Computed values

crystal; space group; functional; result
Pd2Ba3; R-3, rhombohedral; DFT-r2SCAN; "average Bader volume of Ba 34.6 Å^3; average Bader volume of Pd 37.3 Å^3"
NaMnAsO7C; P21, monoclinic; r2SCAN+U; "average Bader volume of Na 9.4 Å^3; average Bader volume of Mn 6.9 Å^3; average Bader volume of C 3.4 Å^3; average Bader volume of As 7.7 Å^3; average Bader volume of O 16.1 Å^3"
AuRhHf2; P4/mmm, tetragonal; DFT-r2SCAN; "average Bader volume of Hf 13.9 Å^3; average Bader volume of Rh 21.5 Å^3; average Bader volume of Au 23.9 Å^3"
NiAg4F6; P4/mnc, tetragonal; r2SCAN+U; "average Bader volume of Ag 17.6 Å^3; average Bader volume of Ni 8.0 Å^3; average Bader volume of F 12.3 Å^3"
Ni6Mg5Si; Immm, orthorhombic; DFT-r2SCAN; "average Bader volume of Mg 5.3 Å^3; average Bader volume of Ni 19.7 Å^3; average Bader volume of Si 13.1 Å^3"
SnZnLa; P-6m2, hexagonal; DFT-r2SCAN; "average Bader volume of La 24.8 Å^3; average Bader volume of Zn 20.7 Å^3; average Bader volume of Sn 33.6 Å^3"
Sn2GaTi5; I4/mcm, tetragonal; DFT-r2SCAN; "average Bader volume of Ti 13.0 Å^3; average Bader volume of Ga 20.9 Å^3; average Bader volume of Sn 28.5 Å^3"
C4H32Ca3O26P2; P-1, triclinic; r2SCAN+rVV10; "average Bader volume of Ca 11.8 Å^3; average Bader volume of H 2.0 Å^3; average Bader volume of C 6.3 Å^3; average Bader volume of P 3.5 Å^3; average Bader volume of O 17.0 Å^3"
ZnCoLa; C2/m, monoclinic; DFT-r2SCAN; "average Bader volume of La 24.1 Å^3; average Bader volume of Co 17.1 Å^3; average Bader volume of Zn 21.0 Å^3"
SrVO6P; P21/c, monoclinic; DFT-r2SCAN; "average Bader volume of Sr 17.2 Å^3; average Bader volume of V 6.5 Å^3; average Bader volume of P 2.8 Å^3; average Bader volume of O 14.6 Å^3"
RuCa3NaO6; R-3c, rhombohedral; DFT-r2SCAN; "average Bader volume of Na 7.5 Å^3; average Bader volume of Ca 11.7 Å^3; average Bader volume of Ru 9.5 Å^3; average Bader volume of O 14.0 Å^3"
ScPd2Ba3O9; P-3m1, trigonal; DFT-r2SCAN; "average Bader volume of Ba 21.0 Å^3; average Bader volume of Pd 10.4 Å^3; average Bader volume of Sc 8.2 Å^3; average Bader volume of O 12.1 Å^3"
Ir5RuZr6; P2/m, monoclinic; DFT-r2SCAN; "average Bader volume of Zr 12.7 Å^3; average Bader volume of Ru 20.6 Å^3; average Bader volume of Ir 23.2 Å^3"
Au2Pd8Fe; C2/m, monoclinic; DFT-r2SCAN; "average Bader volume of Fe 10.7 Å^3; average Bader volume of Pd 15.3 Å^3; average Bader volume of Au 17.2 Å^3"
Ta3Te4Se2; P3m1; r2SCAN+rVV10; "average Bader volume of Ta 15.4 Å^3; average Bader volume of Te 33.0 Å^3; average Bader volume of Se 30.1 Å^3"
Al2Ga2ScCa; P-3m1, trigonal; DFT-r2SCAN; "average Bader volume of Ca 14.4 Å^3; average Bader volume of Sc 12.4 Å^3; average Bader volume of Ga 30.9 Å^3; average Bader volume of Al 15.8 Å^3"